Na adatom on a freestanding 1T-phase PtSe2 monolayer by rev-vdW-DF2 -> q at E_F = E_VBM + E_g/2 1 e
CH3* -> CH2* + H* on γ-TiAl(110) with Al termination by harmonic transition-state theory on r2SCAN+rVV10//rev-vdW-DF2 (remark: the same calculation in rev-vdW-DF2 missed its lab check on barriers; the slab's lower magnetic state isn't used) -> log10(k_f/s⁻¹) at 200 °C 2.9, log10(k_f/s⁻¹) at 300 °C 4.4, log10(k_f/s⁻¹) at 400 °C 5.5, log₁₀(k_−1/s⁻¹), reverse step, per site with θ = 1 for each reacting adsorbate, T = 300 °C -1.8
H-terminated Si0.5Ge0.5(001)-(2×1) apart from the reaction site, pseudomorphically strained to Si (−2.0%), reaction Si2H6(g) → SiH3* + SiH3* (dissociative adsorption; SiH3 goes to the Si atom and SiH3 to the Ge atom) at the two atoms of one dimer (bare Si and bare Ge), 2.36 nm² surface cell by rev-vdW-DF2//r2SCAN+rVV10 (remark: r2SCAN+rVV10 missed its lab check on barriers; one random arrangement of the alloy) -> E_a from the adsorbed state 0.80 eV, saddle-point energy relative to the separated reactants 0.29 eV, backward reaction barrier 2.33 eV, overall energy barrier (largest rise from any state to a later one) 0.80 eV
(001)-oriented rock-salt SrO/BaO superlattice, period: 1 + 1 cation planes, stress: zero, space group: P4/mmm by DD-PBE0 on r2SCAN+rVV10 geometries (remark: not checked against measurements; its symmetry isn't settled) -> calculated energy band gap 4.3 eV
ZrCd [P4/nmm, tetragonal], cell and coordinates from the r²SCAN meta-GGA by r2SCAN + spin-orbit coupling + Boltzmann transport with a constant mean free path (remark: the same calculation in r2SCAN missed its lab check) -> apparent carrier conc. n_Hall at 295 K (from magnitude of avg. R_H) 2.38 ×10²² cm⁻³, Hall mobility μ_H at 295 K per nanometer of mean free path 1.97 cm²/Vs
the second transition state in the aqueous cleavage of the Ge-O bond of GeH2(GeH3)-OH (a cluster model of germanium) by H2O2 (keeping its O-O bond), 3 further explicit waters, etchant at 1 mol/L, associative path; at this point: Ge-O breaks and 2 H transfers by B3LYP-D4/C-PCM -> Ge–O distance to the leaving group 2.004 angstrom, absolute value of the imaginary frequency 97 cm⁻¹
aqueous oxidation of the Si-Si bond of SiH2(OH)-SiH2PH2 (a cluster model of phosphorus-doped silicon) by HO2⁻, 3 additional explicit water molecules, 1 M etchant, stepwise oxidation by ωB97M-V/C-PCM//B3LYP-D4 (remark: this method missed its lab check; the change with temperature is unreliable) -> per-bond log10 TST rate (rate in s⁻¹) for 1 M etchant at T = 80 °C 8.5
bare (111)-oriented iridium surface, surface Ir atom (bonded to 9 Ir, and to C of the adsorbate; 0.2 Å above the adsorbate-free surface's top heavy atom; one of 2 alike) beside intact adsorbed W(CO)6, surface coverage 0.98 nm⁻² by r2SCAN on r2SCAN+rVV10 geometries (remark: at best metastable, as a reacted form is lower) -> net Bader charge of the iridium atom in the ground state -0.06 e, Bader charge of Ir with the core hole (hole charge included) -0.20 e
post-reaction complex of the silylation Pt(CH2CHCH2)2 + SiH4 → Pt(CH2CHCH2)(SiH3) + CH3CHCH2 in the gas phase, multiplicity: singlet by PW6B95-D3(BJ)//ωB97X-D3(BJ) (remark: not checked against measurements) -> H_rel (298 K, separated reactants as zero) -105.8 kJ mol⁻¹
Sc:Hf0.5Zr0.5O2, monoclinic P21/c, with Sc on 6.25% of cation sites, compensating V_O on 1.56% and uncompensated V_O on 3.12% of O sites, zero pressure, one Hf15Zr15Sc2O61 SQS by hybrid DFT (HSE06) (remark: not checked against measurements) -> calculated energy band gap (counting any defect levels) 2.0 eV
formation of BF(OH)2 and B(OH)3 from HF and B(OH)2(OB(OH)2) in an aqueous medium, undissociated species, c = 1 mol/L, pure H2O as implicit solvent only by DLPNO-CCSD(T)/CBS//B3LYP-D4 plus ωB97M-V/SMD solvation (remark: ωB97M-V favors borates' fluorination far too much, to judge by measurements; the continuum hydrates HF too weakly) -> Gibbs free energy of reaction at 25 °C -31.3 kJ mol⁻¹
polar orthorhombic (Pca21) HfO2 with Ca on 3.12% of the cation sites and compensating vacancies on 1.56% of the O sites, (001) film at +3% biaxial strain, one quasi-random Hf31CaO63 cell by r2SCAN+rVV10 -> unit-cell volume per cation site 34.74 Å³, avg. polar displacement of anions vs. ideal fluorite lattice sites 0.235 angstrom, (σ_xx + σ_yy)/2 with z along the plane normal, tensile positive 11.3 GPa
MgPd5P [P4/mmm], averaged over orientations, single crystal with fully diffuse surfaces by RPBE + a Boltzmann size-effect model (remark: not checked against measurements; its bulk resistivity comes from a calculation that missed its lab check) -> thin-film resistivity at 295 K and 5 nm thickness 32.1 μΩ cm, thin-film resistivity at 295 K and 10 nm thickness 22.8 μΩ cm, thin-film resistivity at 295 K and 20 nm thickness 17.7 μΩ cm, thin-film resistivity at 295 K and 50 nm thickness 14.5 μΩ cm
amorphous oxide with a metal composition of In:Ga:Zn = 4:1:1, O atom (bonded to 3 In and 1 Zn at 2.08 to 2.29 Å), non-defective cell, melt-quench realization 3 by DFT (r2SCAN) (remark: such values missed their lab check; a learned potential made the glass) -> nuclear quadrupole coupling constant C_Q of ¹⁷O 3.06 MHz, asymmetry η_Q of the quadrupole coupling tensor 0.32
methylated amorphous SiO2 with 2.8 Si-CH3/nm² and 1.4 OH/nm² (model of SiOCH), reaction OH* + HexSH → C6H13S* + H2O (HexSH = hexanethiol), 1.45 nm² supercell by ωB97M-V//r2SCAN+rVV10 with a CCSD(T) cluster correction (remark: r2SCAN+rVV10 missed its lab check on barriers; one patch of a glass that a learned potential made; the slab may have a lower form) -> E_TS − E(separated reactants) 1.06 eV
2H-tungsten disulphide, In dopant on a W site (In_{W}) by r2SCAN+rVV10 (remark: this charge state isn't settled) -> QTAIM charge of the In atom with the defect in the -1 charge state 1.38 e